Computed values

HfRh2Cu [P4/mmm], neutral O_i, 32-site supercell by GGA-PBEsol → density of states within about 0.4 eV of the Fermi energy 0.741 states/eV per atom
CrW5B8 [C2] by r²SCAN → density of states within about 0.4 eV of the Fermi energy 0.366 states/eV per atom, spin polarisation near the Fermi level 7.81 %, maximum site-projected spin moment 2.033 Bohr magnetons
HfZrSn [Pnma], neutral Va_Sn, 24-site supercell by GGA-PBEsol → density of states within about 0.4 eV of the Fermi energy 0.944 states/eV per atom
ordered RuGe0.5Sn0.5 [P4/mmm], neutral Va_Ge, 32-site supercell by GGA-PBEsol → density of states within about 0.4 eV of the Fermi energy 0.408 states/eV per atom
3R-niobium(IV) selenide [R3m], Ta_Nb, 25% Ta doping by r2SCAN+D3(BJ) (remark: doubtful: the cells may differ in a second way, such as a distortion that only some of them made, so their differences needn't come from the stated change) → density of states within about 0.4 eV of the Fermi energy 0.638 states/eV per atom
Co2Ni5Ir [I4/mmm] by r²SCAN → density of states within about 0.4 eV of the Fermi energy 0.960 states/eV per atom, spin polarisation near the Fermi level -63.10 %, maximum site-projected spin moment 2.051 Bohr magnetons
MgHfZn2 [Fm-3m] by LDA → density of states within about 0.4 eV of the Fermi energy 0.342 states/eV per atom
Li3Ag4Au4 [Cm] by OFR2 → density of states within about 0.4 eV of the Fermi energy 0.260 states/eV per atom